{"compound": "MgGaN", "space_group": "P4/nmm", "method": "DFT (r2SCAN)", "4s-projected electron count per Ga site in the occupied bands": 1.0, "gallium 4s band centre (filled states only, Fermi level at zero) [eV]": -7.16, "4p-projected electron count per Ga site in the occupied bands": 1.7, "gallium 4p band centre (filled states only, Fermi level at zero) [eV]": -4.50, "2p-projected electron count per N site in the occupied bands": 4.7, "nitrogen 2p band centre (filled states only, Fermi level at zero) [eV]": -3.23}
{"compound": "YFe4As2", "space_group": "P42/mnm", "method": "DFT (r2SCAN)", "4d-projected electron count per Y site in the occupied bands": 2.4, "yttrium 4d band centre (filled states only, Fermi level at zero) [eV]": -2.96, "3d-projected electron count per Fe site in the occupied bands": 6.7, "iron 3d band centre (filled states only, Fermi level at zero) [eV]": -2.86, "4s-projected electron count per As site in the occupied bands": 1.6, "arsenic 4s band centre (filled states only, Fermi level at zero) [eV]": -12.45}
{"compound": "η-manganese(II) nitride", "space_group": "I4/mmm", "method": "DFT (r2SCAN)", "3d-projected electron count per Mn site in the occupied bands": 5.4, "manganese 3d band centre (filled states only, Fermi level at zero) [eV]": -3.51, "2p-projected electron count per N site in the occupied bands": 4.4, "nitrogen 2p band centre (filled states only, Fermi level at zero) [eV]": -5.34}
{"compound": "Sr2Mg2In3", "space_group": "Cmcm", "method": "DFT (r2SCAN)", "5s-projected electron count per In site in the occupied bands": 1.4, "indium 5s band centre (filled states only, Fermi level at zero) [eV]": -5.41, "5p-projected electron count per In site in the occupied bands": 3.1, "indium 5p band centre (filled states only, Fermi level at zero) [eV]": -1.52}
{"compound": "Ti6V7", "space_group": "R-3m", "method": "DFT (r2SCAN)", "3d-projected electron count per Ti site in the occupied bands": 2.9, "titanium 3d band centre (filled states only, Fermi level at zero) [eV]": -0.93, "3d-projected electron count per V site in the occupied bands": 4.1, "vanadium 3d band centre (filled states only, Fermi level at zero) [eV]": -1.12}
{"compound": "Nb9Co4Ge", "space_group": "I4/mcm", "method": "DFT (r2SCAN)", "4d-projected electron count per Nb site in the occupied bands": 4.3, "niobium 4d band centre (filled states only, Fermi level at zero) [eV]": -2.14, "3d-projected electron count per Co site in the occupied bands": 7.7, "cobalt 3d band centre (filled states only, Fermi level at zero) [eV]": -2.18, "4s-projected electron count per Ge site in the occupied bands": 1.2, "germanium 4s band centre (filled states only, Fermi level at zero) [eV]": -9.50}
{"compound": "Ag3BO3", "space_group": "R32", "method": "DFT (r2SCAN)", "4d-projected electron count per Ag site in the occupied bands": 9.8, "silver 4d band centre (filled states only, Fermi level at zero) [eV]": -2.75, "2p-projected electron count per B site in the occupied bands": 1.0, "boron 2p band centre (filled states only, Fermi level at zero) [eV]": -5.16, "2p-projected electron count per O site in the occupied bands": 5.0, "oxygen 2p band centre (filled states only, Fermi level at zero) [eV]": -3.75}
{"compound": "C15H12BrFN2O4", "space_group": "P1", "method": "r2SCAN+rVV10", "2p-projected electron count per N site in the occupied bands": 1.9, "N 2p-band center vs. VBM (occupied states) [eV]": -7.71, "4p-projected electron count per Br site in the occupied bands": 5.0, "Br 4p-band center vs. VBM (occupied states) [eV]": -1.75, "2p-projected electron count per F site in the occupied bands": 5.2, "F 2p-band center vs. VBM (occupied states) [eV]": -5.67}